DFT results

GGA-PBEsol predicts that Ca2Au2Pb(100) (P4/mbm) (11.9 Å film) has a mean distance to the nearest neighbour of 2.919 Å, a distance between the film's outermost nuclei of 10.16 Å and a shortest distance between two atoms of 2.820 Å. LDA predicts that an atomically thin sheet of Li3AlGa2S6 (C2) (1 layer) (remark: doubtful: it includes the strain energy of another functional's geometry) has a cleavage energy of 0.30 J/m2. r²SCAN predicts that marcasite FeTe2(001) (Pnnm) (9.6 Å film) (remark: doubtful: it includes the strain energy of another functional's geometry) has a surface energy of 1.07 J/m2. r²SCAN+D3(BJ) gives face-centered tetragonal In(001) (15.7 Å film) a density of states within about 0.2 eV of the Fermi level of 0.451 states/eV per atom.